Calculated properties

At the r2SCAN level, Ni14RhGe [Amm2] shows a saturation magnetic polarisation Js of 0.66 T and a degree of spin polarisation at the Fermi energy of -68 %.
At the r2SCAN+rVV10 level, NpS4Cl4 [C2/m] shows a saturation magnetic polarisation Js of 0.14 T and a degree of spin polarisation at the Fermi energy of 65 %.
At the r2SCAN+U level, CuHgNiF6 [P42nm] shows a saturation magnetic polarisation Js of 0.10 T.
At the r2SCAN level, TiMn2Ir3 [Cmmm] shows a saturation magnetic polarisation Js of 1.22 T and a degree of spin polarisation at the Fermi energy of 84 %.